According to RPBE ΔSCF on r2SCAN+rVV10 geometries, a Hf atom (bonded to 4 Cl, and to Co and 2 Si of the surface) of intact adsorbed HfCl4 on bare CoSi2(111), ending in a Si-Co-Si trilayer (coverage 0.91 per nm²) (remark: its lab check passed, but had no case like this; its calibration, in a metal, may not carry over; at best metastable, as a reacted form is lower; less sure for a transition metal in a compound) has a core-level Hf 4f7/2 binding energy (from the Fermi level, calibrated to one measured line) of 15.89 eV. At the r2SCAN on r2SCAN+rVV10 geometries level, a C atom (bonded to H, O and 2 C) of intact adsorbed AlMe2(OiPr) on bare (110) face of NiAl (at a coverage of 1.08/nm²) shows a Bader charge of C (ground state) of 0.44 e, a Bader charge of C (with the core hole, counting its charge) of -0.61 e and an adsorbate's gain of Bader electrons with the core hole (which overstates the charge transfer) of 0.42. According to r2SCAN+rVV10, m-phase ZrO2 (space group P21/c) with 12.5% Ce on the cation sublattice in a clustered, adjacent-site configuration (variable-cell relaxation to zero stress, Zr28Ce4O64 supercell) has a mean Born effective charge of Ce of 5.55 e, a mean Born effective charge of Zr of 5.36 e and a mean Born effective charge of O of -2.69 e. According to hybrid DFT (HSE06), C on Si's site in FeSi-type RuSi in P213 (remark: this method missed its lab check) has an only stable charge of 0.00 e. According to LAK, FeB-type titanium monosilicide in Pnma (remark: not checked against measurements) has a Fermi surface area summed over both spins of 9.61 Å⁻², a mean Fermi velocity of 4.05 ×10⁵ m/s and a density of states at the Fermi level of 0.224 states/(eV atom). According to optB88-vdW//r2SCAN+rVV10, the reaction SiH3Cl → SiH3* + Cl* on amorphous Al2O3 surface bearing 7.2 OH groups per nm² (surface cell area 1.11 nm²) (remark: r2SCAN+rVV10 missed its lab check on barriers; a lower path may exist; one patch of a glass that a learned potential made; the slab has a lower form) has a transition-state energy (relative to the separated reactants) of 0.21 eV. According to rev-vdW-DF2, the band of the O-H stretch of OH bonded to Si (2 modes per cell) at the reacting site before the step O-H* + Si(nPr)Cl3 → O-SiCl3* + C3H8 on α-cristobalite SiO2(101) with 4.9 single silanols per nm² (1.6 nm² cell) has a mean length of the stretching bonds of 0.976 Å. At the r2SCAN on r2SCAN+rVV10 geometries level, the reaction Si-O + HF → Si-F + H-O of one molecule with one Si-O bond in a-SiOₓ (x = 1.75, Si40O70 model) (scission of a representative 1.62 Å bond, with 4 O around the attacked silicon and 2 Si subtending 135° at the leaving oxygen) (remark: the same calculation in r2SCAN+rVV10 missed its lab check on reaction energies; the glass is a bond-switching model; the attacked bond doesn't fully break) shows a reaction energy (from the free gas and the empty glass, negative if favourable) of 0.80 eV. According to transition-state theory on HSE06-D3(BJ)//r2SCAN+rVV10 with a ωB97M-V cluster correction, the reaction SiH3CH3(g) → SiH3* + CH3* (dissociative adsorption) at two bonded surface atoms (bare Si and bare Si) on Si(110) surface with its remaining dangling bonds terminated by H (1.25 nm² supercell) (remark: r2SCAN+rVV10 missed its lab check on barriers) has a log10 of the rate constant of crossing the barrier in s⁻¹ (from the adsorbed state, 800 °C) of 5.8 and a log10 of the rate constant of crossing the barrier in s⁻¹ (from the adsorbed state, 1000 °C) of 6.8. At the HSE06 on r2SCAN geometries level, an O atom (bonded to 1 In, 1 Ga and 1 Zn; to 1 In, 1 Ga and 2 Zn without the defect; 1.51 Å from the defect) at interstitial H (charge -1; as a hydroxyl; nearest metals Ga at 2.3 Å, Zn at 2.4 Å, Zn at 2.5 Å, Ga at 2.6 Å and In at 2.8 Å) in amorphous In-Ga-Zn-O (In:Ga:Zn = 1:1:2) (remark: such values missed their lab check; a learned potential made the glass; metals trap two of the electrons, and in HSE06 such forms are almost never as stable as charge +1; includes a lasting rearrangement of the glass; the sign means little, as η is near 1) shows a quadrupole coupling C_Q of ¹⁷O of -2.55 MHz. According to RPBE on r2SCAN geometries, Cu migration by the vacancy mechanism in VN in P-6m2 (on V's site, paired with a vacancy of V) (remark: not checked against measurements; a structure wasn't relaxed in its final electronic state) has a solute-vacancy binding energy (positive if they attract) of 0.32 eV. At the LAK on r2SCAN geometries level, an In atom (bonded to 5 O and 1 H; to 5 O without the defect; 1.99 Å from the defect) at an O vacancy holding one H (charge -1; as H on metal; the missing O was bonded to 3 In and 1 Zn; nearest metals In at 1.8 Å, In at 2.0 Å, Zn at 2.1 Å, In at 3.2 Å and In at 3.4 Å) in a-InZnO (In:Zn = 2:1) (remark: such values missed their lab check, which had only other elements; a learned potential made the glass; it may ionize in a larger cell; metals trap two of the electrons, and in HSE06 such forms are almost never as stable as charge +1; includes a lasting rearrangement of the glass) shows a quadrupole coupling C_Q of ¹¹⁵In of -155 MHz. At the r2SCAN-D4//ωB97X-D3(BJ) level, gaseous ZnH(OMe) (name: hydrido(methoxo)zinc) (remark: not checked against measurements) shows a vertical ionization energy of 9.56 eV and an adiabatic ionization energy of 9.21 eV. At the DFT (r2SCAN) level, the Si_Cu-N_i pair in copper in Fm-3m (supercell with 108 lattice sites) shows a Si-N distance (in the most stable configuration found) of 1.73 Å. At the HSE06-D3(BJ)//r2SCAN+rVV10 level, tetrakis(dimethylamido)hafnium adsorbed on a full inhibitor layer of (diethylamino)trimethylsilane (bound by SiMe3(NEt2) + H* → SiC3H9* + C4H11N; 2.5 per nm²) on amorphous HfO2 surface bearing 6.7 OH groups per nm² (surface cell area 1.19 nm²) (remark: not checked against measurements; one patch of a glass that a learned potential made) shows a molecular adsorption energy (negative if bound) of -1.01 eV. At the DFT (r2SCAN) level, the C_N-O_i complex in β-silicon nitride (charge +2, C1 symmetry, local vibrational mode: the 2nd highest of 2, in a phonon gap) (remark: its lab check passed, but had no case like this; may lie within the host's longitudinal optical band) shows a harmonic wavenumber of 761 cm-1, a harmonic wavenumber (¹³C in place of ¹²C at the defect's C) of 760 cm-1 and a harmonic wavenumber (¹⁸O in place of ¹⁶O at the defect's O) of 754 cm-1. At the DFT (r2SCAN) level, oxygen interstitial in low-density a-InGaZnO4 with a density of 5.53 g cm⁻³ (at a site where it rests at charge 0 as a peroxide ion, with O bonded to Zn at 2.00 Å, In at 2.12 Å, Zn at 2.35 Å, In at 2.64 Å, and O bonded to In at 2.09 Å) (remark: a learned potential made the glass; not checked against measurements, and a related check on crystals missed; one site in one model) shows a transition level above valence band (0/-2) of 0.03 eV. At the r2SCAN+rVV10 level, polar orthorhombic (Pca21) ZrO2 with Gd on 12.5% of the cation sites, Si on 6.25% of the cation sites and compensating vacancies on 3.12% of the O sites (stress-free, one quasi-random Zr26Gd4Si2O62 cell, uniform polarization reversal with oxygen crossing the cation planes, through Pbcm) (remark: this method missed its lab check; the polar phase is strongly distorted; real films switch at far lower fields) shows an intrinsic coercive field from the path's steepest slope (forward) of 17.4 MV/cm and an intrinsic coercive field from the path's steepest slope (backward) of 25.5 MV/cm. At the DD-r2SCAN level, the B_Si-B_Si complex in 4H-silicon carbide in P63mc (minimum-energy configuration at every charge state) (remark: not checked against measurements) shows a relaxation volume (charge -1, Fermi level at the valence band top) of -9.8 Å³, a relaxation volume (charge -1, Fermi level at the conduction band bottom) of -10.3 Å³, a slope of the formation energy with tensile biaxial strain in the (001) plane (charge -1, Fermi level at the valence band top) of 277 meV/%, a slope of the formation energy with tensile strain under uniaxial stress along [100] (charge -1, Fermi level at the valence band top, minimum over orientations) of 82 meV/% and a slope of the formation energy with tensile strain under uniaxial stress along [100] (charge -1, Fermi level at the valence band top, maximum over orientations) of 151 meV/%. At the LAK level, beta-copper(II) selenide (r2SCAN-relaxed structure, a < b < c) shows a product ρλ of resistivity and mean free path (constant mean free path, along a) of 16.3 ×10⁻¹⁶ Ω m², a product ρλ of resistivity and mean free path (constant mean free path, along b) of 18.4 ×10⁻¹⁶ Ω m², a product ρλ of resistivity and mean free path (constant mean free path, along c) of 128 ×10⁻¹⁶ Ω m² and a product ρλ of resistivity and mean free path (constant mean free path, from the conductivity's mean over directions) of 24.3 ×10⁻¹⁶ Ω m². According to PBE0-D3(BJ)//ωB97X-D3(BJ), gaseous MoCl2Br2 (name: dibromodichloromolybdenum) (remark: the singlet is spin-contaminated, so the true gap is probably about twice this) has an electronic energy of the singlet relative to the triplet of 0.35 eV. According to HSE06 ΔSCF on r2SCAN geometries, a random atom in amorphous In-Ga-Zn-O (In:Ga:Zn = 2:1:1) (no defects) (remark: not checked against measurements; a learned potential made the glass) has a core-level O 1s binding-energy shift (relative to its element's mean in the defect-free film, mean over the 6 sites where it's bonded to 3 In) of -0.39 eV, a core-level O 1s binding-energy shift (relative to its element's mean in the defect-free film, mean over the 5 sites where it's bonded to 3 In and 1 Ga) of 0.24 eV, a core-level O 1s binding-energy shift (relative to its element's mean in the defect-free film, mean over the 7 sites where it's bonded to 3 In and 1 Zn) of 0.02 eV, a core-level O 1s binding-energy shift (relative to its element's mean in the defect-free film, mean over the 6 sites where it's bonded to 4 In) of -0.20 eV, a core-level O 1s binding-energy shift (relative to its element's mean in the defect-free film, mean over the 6 sites where it's bonded to 1 In and 2 Ga) of 0.28 eV and a core-level O 1s binding-energy shift (relative to its element's mean in the defect-free film, mean over the 4 sites where it's bonded to 1 In, 1 Ga and 1 Zn) of -0.04 eV. At the binary-encounter-Bethe (BEB) theory on Hartree-Fock orbitals with an ωB97M-V threshold level, gaseous C2H4 (name: ethylene) shows a peak total electron-impact ionization cross section of 5.14 Å². According to rev-vdW-DF2 on r2SCAN+rVV10 geometries, one NH3 molecule in amorphous hydrogenated silicon carbide (a-SiC:H) containing 42 at.% hydrogen (Si40C44H60 model) (lowest-energy site in one cell, centered 2.28 Å from the nearest atom of the pristine glass, shortest H–H contact 1.97 Å) (remark: not checked against measurements; the glass is a bond-switching model) has a solution energy (from the free gas, negative if bound) of -0.19 eV. According to CCSD(T)//ωB97X-D3(BJ), gaseous CdCl2 (name: cadmium dichloride) has a vertical ionization energy of 11.45 eV. According to r2SCAN+rVV10, the reaction B-O + NH3 → B-NH2 + H-O of one molecule with one B-O bond in BSG (Si30B8O72, B:Si = 4:15) (transition state of attack on B bonded to 3 O at one representative 1.36 Å bond, leaving O bonded to 1 B and 1 Si, 145° bond angle at that O) (remark: the glass is a bond-switching model) has a Bader charge of the attacked B of 2.40 e, a Bader charge of the leaving O of -1.51 e, a Bader charge of the molecule's N of -1.58 e and a Bader charge of the transferred H of 0.63 e. According to RPBE//r2SCAN+rVV10, the reaction H(g) → H(surface) on H-adsorbed Ir(100) (θ = 6.8 H/nm², initially adsorbate-free surface) (1.18 nm² supercell) (remark: r2SCAN+rVV10 missed its lab check) has a mean reaction energy (from zero up to this coverage) of -2.80 eV. At the r2SCAN + Boltzmann transport with a constant mean free path level, Ti8C5 in R-3m (r2SCAN-optimized geometry) (remark: not checked against measurements) shows a transverse orbital magnetoresistance Δρ/ρ (averaged over three axes, with field times mean free path at 100 T nm) of 4.8 %, a transverse orbital magnetoresistance Δρ/ρ (averaged over three axes, with field times mean free path at 1000 T nm) of 100 %, a longitudinal orbital magnetoresistance Δρ/ρ (averaged over three axes, with field times mean free path at 100 T nm) of 2.4 % and a longitudinal orbital magnetoresistance Δρ/ρ (averaged over three axes, with field times mean free path at 1000 T nm) of 41 %. At the rev-vdW-DF2//r2SCAN+rVV10 level, the reaction HF(g) → F(surface) + 1/2 H2(g) on initially bare Si0.5Ge0.5(100), with buckled dimers (p(2×2)), after adsorbing 13.1 F per nm² (1.23 nm² supercell) (remark: r2SCAN+rVV10 missed its lab check on metals; a rebuilt layer, which a real surface needn't reach; one random arrangement of the alloy) shows a mean reaction energy (from zero up to this coverage) of -1.43 eV. At the scalar-relativistic Hartree-Fock level, the sodium–gold neutral-atom pair in isolation (CM-frame energies, classical scattering off the repulsive wall of the lowest electronic state found) (remark: not checked against measurements) shows a momentum-transfer cross section (at 100 eV) of 3.81 Å², a momentum-transfer cross section (at 300 eV) of 2.28 Å², a momentum-transfer cross section (at 1000 eV) of 1.17 Å² and a momentum-transfer cross section (at 3000 eV) of 0.584 Å². At the DFT (r2SCAN) level, P42/nmc tetragonal ZrO2, Ba on 3.12% of cation sites, compensating O vacancies on 1.56% of O sites (in-plane cell vectors of the polar phase's (001) plane scaled by -3% biaxial strain, own orientation of lowest energy, one special quasi-random Zr31BaO63 cell) (remark: not checked against measurements) shows a shortest edge of the pseudocubic cell of 4.922 Å, a middle edge of the pseudocubic cell of 5.149 Å and a longest edge of the pseudocubic cell of 5.302 Å. According to DFT (LDA), a rock-salt MgO supercell with 1 of its 16 Mg atoms replaced by Be ((111) film at -2% biaxial strain, space group Cm, pseudocubic axes a ≤ b ≤ c) (remark: not checked against measurements) has a lattice constant a of 4.102 Å, a lattice constant b of 4.102 Å, a lattice constant c of 4.112 Å, a volume per formula unit of 17.29 Å³ and a largest deviation of a cell angle from 90° of 1.2 degrees.